{"formula": "otherwise clean Si(001)-2×1", "case": "reaction SiHCl* → SiCl* + H* (decomposition of an adsorbed fragment; the group's H moves to a surface Si atom that is bonded to its site) bridging neighbouring atoms of two dimers in one row (Si and Si), 2.36 nm² cell", "xc": "transition-state theory on HSE06-D3(BJ)//r²SCAN+rVV10", "remark": "r2SCAN+rVV10 missed its lab check on barriers; a spin crossing wasn't calculated; a state with two lone dangling bonds may have a lower, spin-polarized form", "log10 of the rate constant of crossing the barrier in s⁻¹ (400 °C)": 6.6, "log10 of the rate constant of crossing the barrier in s⁻¹ (600 °C)": 8.1, "log10 of the rate constant of crossing the barrier in s⁻¹ (800 °C)": 9.1, "log10 of the rate constant of crossing the barrier in s⁻¹ (1000 °C)": 9.8}
{"formula": "hexafluoroacetylacetone (enol) adsorbed on α-quartz SiO2(0001) with 9.7 geminal silanols per nm²", "case": "molecular adsorbate, areal density 0.70 nm⁻²", "xc": "r²SCAN+rVV10", "remark": "this method missed its lab check", "adsorption energy (negative if bound) [eV]": -0.64}
{"formula": "nonpolar o-phase (Pbcn) Hf0.5Zr0.5O2 (100) film with 6 layers of metal ions and vacuum on both sides", "case": "indices in the a, b, c = 4.9, 5.7, 5.2 Å setting, Hf/Zr alternating plane by plane, adsorbate-free", "xc": "HSE06 on r²SCAN+rVV10 geometries", "remark": "this method missed its lab check; the k-mesh can miss a band edge", "ionisation energy (from the bulk band edge, mean of both faces) [eV]": 8.68}
{"formula": "amidinate transfer from Al(Me-amd)Cl* to the Al/Rh-terminated RhAl(110) surface to give AlCl* and Me-amd*", "case": "Me-amd: N,N'-dimethylacetamidinate", "xc": "RPBE//rev-vdW-DF2", "activation barrier from the adsorbed reactant [eV]": 0.56}
{"formula": "Cu_i in amorphous GeO2", "case": "Fermi level in the centre of the gap", "xc": "PBEsol on r²SCAN geometries", "remark": "not checked against measurements; a learned potential made the glass", "most stable charge state [e]": 1}
{"formula": "aqueous cleavage of the Ge-N bond of Ge(OH)3-NHGeH3 (a cluster model of germanium oxynitride) by OH⁻", "case": "1 M etchant, 3 more waters treated explicitly, associative channel", "xc": "PBE0-D3(BJ)/SMD//B3LYP-D4", "remark": "this method missed its lab check; the change with temperature is unreliable", "log10 of the Eyring rate per bond in s⁻¹ (80 °C, 1 mol/L of etchant)": 6.4}
{"formula": "alpha-TeO2", "case": "Ta on the Te site, Δμ_i = 0 for all elements, relative to the elemental phases", "xc": "HSE06", "remark": "a hybrid suits this metal reservoir poorly; not checked against measurements", "formation energy with Fermi level in mid gap [eV]": -5.28, "most stable charge with Fermi level in mid gap [e]": 1, "formation energy with Fermi level at valence band top (charge +1) [eV]": -7.38, "formation energy with Fermi level at valence band top (charge -1) [eV]": -2.34}
{"formula": "3C-SiC", "sg": "F-43m", "case": "N on C's site, charge +1, no free-carrier scattering, 1e20 defects/cm³", "xc": "HSE06 (partly with r²SCAN force constants) + T-matrix and Boltzmann transport", "remark": "the same calculation in r2SCAN missed its lab check on dopants that give free carriers; the defect's scattering is probably a little low; the change in the bonds probably reaches beyond the atoms calculated", "mean phonon-defect scattering rate (2 THz) [ns⁻¹]": 0.0013, "mean phonon-defect scattering rate (3 THz) [ns⁻¹]": 0.0075, "mean phonon-defect scattering rate (4 THz) [ns⁻¹]": 0.029, "mean phonon-defect scattering rate (6 THz) [ns⁻¹]": 0.24, "mean phonon-defect scattering rate (8 THz) [ns⁻¹]": 1.4, "mean phonon-defect scattering rate (12 THz) [ns⁻¹]": 9.8}
{"formula": "As_Ti in Ti(0001) (site depth 2.2 Å)", "xc": "BEEF-vdW on rescaled rev-vdW-DF2 geometries", "remark": "the same calculation in rev-vdW-DF2 missed its lab check on pure metals; magnetic, but relaxed without spin", "substitution energy (As taken from gaseous AsH3 minus 3/2 H2, Ti returned to solid Ti) [eV]": -2.07, "segregation energy (from the like site 4.5 Å deep, negative if this site is favored) [eV]": 0.31}
{"formula": "the gas-phase reaction ZrCl4(SMe2) → ZrCl4 + Me2S", "xc": "PBE0-D3(BJ)", "remark": "not checked against measurements", "bond dissociation enthalpy at 298 K [kJ/mol]": 76.4, "reaction entropy at 298 K and 1 bar [J/(mol K)]": 152}
{"formula": "bare Co(0001) slab", "case": "reaction C4H9S* → C4H8 + SH* at a full inhibitor layer of butanethiol (bound by BuSH → C4H9S* + ½ H2; 6.1 per nm²), simulation cell cross-section 1.47 nm²", "xc": "transition-state theory on optB88-vdW//r²SCAN+rVV10", "remark": "r2SCAN+rVV10 missed its lab check on layers' densities and losses; with estimated vibrations", "log10 of the rate constant of desorption of the gaseous product in s⁻¹ (250 °C)": 11.9}
{"formula": "InGaZnO4 quenched into the amorphous state at 270 K ps⁻¹", "case": "In atom (bonded to 5 O at 2.09 to 2.13 Å), defect-free quenched configuration #7", "xc": "HSE06 on r²SCAN geometries", "remark": "such values missed their lab check, which had only other elements; a learned potential made the glass", "quadrupole coupling C_Q of ¹¹⁵In [MHz]": 260}
{"formula": "(0001)-oriented α-Al2O3 with its surface hydroxylated to 15.3 bridging OH per nm²", "case": "F atom (bonded to B; accepting 2 H bonds from O; one of 3 alike) of intact adsorbed BF3, adsorbate coverage of 0.73 per nm²", "xc": "HSE06 ΔSCF on r²SCAN+rVV10 geometries", "remark": "not checked against measurements", "core-level F 1s binding-energy shift (relative to F bonded to B in gaseous BF3) [eV]": -4.31}
{"formula": "interstitial F at the coincidence interface of Al-terminated θ-CuAl2(001) with TiN(001)", "case": "most stable interstitial site, one solute atom per 0.72 nm², matched at 1:4 surface cells, rotated by 0°, TiN strained by 0.3% and 0.3%", "xc": "r2SCAN", "remark": "not checked against measurements; an idealized interface, with no sites tried inside the TiN", "segregation energy from an interstitial site in bulk CuAl2 (negative if bound) [eV]": -0.88}
{"formula": "~10 Å melt-quenched W2C barrier between hcp Ru(0001) contacts", "case": "small samples, N = 3, lowest-energy one taken, film stack named from the bottom layer upward, close-packed directions parallel", "xc": "r²SCAN + Landauer transport", "remark": "this method missed its lab check on sharp joins of pure metals; a learned potential made the glass; the film has reacted with the leads", "specific resistance [fΩ m²]": 2.26, "mean electron reflection probability [%]": 79.3, "Landauer conductance per area [×10¹⁵ S/m²]": 0.3509}
{"formula": "Cu", "sg": "Fm-3m, #225", "case": "W-P pair (W on Cu's site and P on Cu's site), supercell of 108 sites, pair distance 2.44 Å, ideal sites 2.53 Å apart, 4 shared host neighbours", "xc": "r2SCAN", "remark": "this method missed its lab check on indium's pairs in Cu and Ag", "binding energy (positive if they attract) [eV]": 0.377}
{"formula": "homoepitaxial Mo adatom on Mo(110) under 1.5% biaxial compressive strain", "xc": "transition-state theory on r²SCAN+rVV10", "remark": "not checked against measurements", "rate per path of hopping in the easiest direction (25 °C) [s⁻¹]": 260, "rate per path of hopping in the easiest direction (100 °C) [s⁻¹]": 25000, "rate per path of hopping in the easiest direction (250 °C) [s⁻¹]": 4.7e+06, "rate per path of hopping in the easiest direction (400 °C) [s⁻¹]": 8.4e+07}
{"formula": "zinc-blende SiGe", "sg": "F-43m, #216", "case": "F interstitial next to a missing Si atom, ordered compound, not a random alloy, M_tot(q = -1) = 2 μB, M_tot(q = -2) = 1 μB", "xc": "DD-r²SCAN", "remark": "the same atoms are lower as another defect; the spin is unsure; such values missed their lab check", "vertical photoionization energy (electron release from charge -2) [eV]": 0.24, "vertical emission energy if radiative (hole capture at charge -2) [eV]": 0.86}
{"formula": "AlN(10-10) with one NH2 on each surface Al atom and one H on each surface N atom", "case": "surface N atom (bonded to 3 Al, and to Al of the adsorbate; 1.6 Å below the adsorbate-free surface's top heavy atom) beside the adsorbed product of the step N-H* + N-AlMe2* → (N)2AlMe* + CH4 (earlier: AlMe3 monomer binds at N-H and loses Me as CH4), adsorbate coverage of 1.08 per nm²", "xc": "r²SCAN+rVV10", "remark": "the product may have lower forms", "shortest bond length N-Al [Å]": 1.87, "longest bond length N-Al [Å]": 1.93, "bond length N-Al (to the adsorbate) [Å]": 2.03}
{"formula": "B-doped wurtzite GaN with B on 25% of cation sites", "case": "fully relaxed, one Ga36B12N48 SQS, uniform switching through the layered hexagonal (P6_3/mmc) structure", "xc": "r²SCAN+rVV10", "remark": "not checked against measurements", "switching barrier [meV per formula unit]": 351.1, "energy of the reversed state relative to the start, with the dopants left in place [meV per formula unit]": -0.7}
{"formula": "antipolar orthorhombic (Pbca) Hf0.5Zr0.5O2 with Si on 6.25% of the cation sites", "case": "clamped to the polar phase's (111) plane at +2% biaxial strain, in its own lowest orientation, one quasi-random Hf15Zr15Si2O64 cell", "xc": "r²SCAN+rVV10", "remark": "not checked against measurements", "shortest edge of the pseudocubic cell [Å]": 5.063, "middle edge of the pseudocubic cell [Å]": 5.097, "longest edge of the pseudocubic cell [Å]": 5.258}
{"formula": "formation of Mo(NH)I3* and H* from Mo(NH2)I3* on the Mo/N-terminated β-Mo2N(001) slab", "xc": "RPBE//rev-vdW-DF2", "remark": "the program warned about an electronic state; close to its periodic image, so may depend on the cell's size", "activation barrier from the adsorbed reactant [eV]": 1.29}
{"formula": "In+Ta co-substituted ZrO2 with the tetragonal P42/nmc structure (cation-site fractions: 3.12% In, 3.12% Ta)", "case": "zero external stress, random alloy modelled by one Zr30InTaO64 SQS", "xc": "LDA", "remark": "not checked against measurements", "mean optical permittivity": 5.59}
{"formula": "isolated neutral Tc–I atom pair", "case": "projectile: I, target: Tc at rest, energy: lab frame, scattering: classical, potential: repulsive part, state: lowest found", "xc": "scalar-relativistic r²SCAN", "remark": "not checked against measurements", "nuclear stopping cross section (at 230 eV) [eV Å²]": 627, "nuclear stopping cross section (at 689 eV) [eV Å²]": 1200, "nuclear stopping cross section (at 2296 eV) [eV Å²]": 2200, "nuclear stopping cross section (at 6889 eV) [eV Å²]": 3580}
{"formula": "gas-phase dissociation Ga(NEt2) → Ga + NEt2", "xc": "PBE0-D3(BJ)//ωB97X-D3(BJ)", "remark": "not checked against measurements", "bond dissociation energy at 0 K [eV]": 2.99}
{"formula": "monoclinic (P21/c) Hf0.5Zr0.5O2 with S on 6.25% of the anion sites", "case": "zero external stress, random alloy modelled by one Hf16Zr16O60S4 SQS", "xc": "PBEsol", "remark": "not checked against measurements", "shortest edge of the pseudocubic cell [Å]": 5.161, "middle edge of the pseudocubic cell [Å]": 5.215, "longest edge of the pseudocubic cell [Å]": 5.287}
{"formula": "prereaction complex for the ligand exchange NbBr5(g) + Al(CH3)3(g) → Nb(CH3)Br4(g) + Al(CH3)2Br(g)", "case": "in the singlet electronic state", "xc": "ωB97X-D3(BJ)", "entropy at 298 K and 1 bar relative to the separated reactants [J/(mol K)]": -159.5, "total Hirshfeld charge on the first reactant's atoms [e]": 0.28}
{"formula": "ScAl7N8", "sg": "Cm, #8", "case": "Na interstitial, alloy with ordered site occupancies", "xc": "DD-RSH-CAM", "distance from the Na atom to its nearest neighbour, N (charge +1) [Å]": 2.12, "distance from the Na atom to its nearest neighbour, N (charge 0) [Å]": 2.14}
{"formula": "BH3(ads) → BH2(ads) + H(ads) on Rh(111) at a Cl precoverage of 4.0 nm⁻²", "case": "cell cross-section 1.01 nm^2", "xc": "harmonic transition-state theory on rev-vdW-DF2", "remark": "this method missed its lab check on clean surfaces' barriers; any barrier to entering the layer is left out", "log10 of the reaction probability per collision from the gas (300 °C, if the layer doesn't block it)": 0.0}
{"formula": "magnesium- and silicon-codoped wurtzite AlN, with 8.33% and 8.33% of cation sites occupied, respectively", "case": "unstressed single-domain crystal, disorder represented by a single Al40Mg4Si4N48 quasirandom cell", "xc": "PBEsol", "remark": "not checked against measurements", "piezoelectric constant e33 [C/m²]": 1.57, "piezoelectric constant e31 [C/m²]": -0.63, "piezoelectric constant e15 [C/m²]": -0.35, "piezoelectric constant e31,f of a clamped film [C/m²]": -1.12}
{"formula": "Pt_5/GaN(10-10) (clean surface)", "case": "adsorbed without reacting with the surface", "xc": "PBEsol", "remark": "the same calculation in r2SCAN+rVV10 missed its lab check; a larger cell may hold a lower, longer shape", "energy of the heaped or upright form less the flat-lying form [eV]": 0.07}
{"formula": "amorphous Si3N4 with 4.3 NH2 and 4.3 NH per nm²", "case": "reaction [C2H3O2]* + Ru(chd)(CO)3 → [C2H3O2]Ru(chd)(CO)2* + CO (Ru(chd)(CO)3 = tricarbonyl(1,3-cyclohexadiene)ruthenium) at a full inhibitor layer of acetic acid (bound by AcOH + NH2* → C2H3O2* + NH3; 4.3 per nm²), less one molecule per cell,, 1.16 nm² cell", "xc": "r²SCAN+rVV10", "remark": "not checked against measurements; its edge-sharing tetrahedra may be unusually reactive; one patch of a glass that a learned potential made; the separated products may be too high; the slab has a lower form", "reaction energy (from the separated reactants to the separated products) [eV]": 0.90}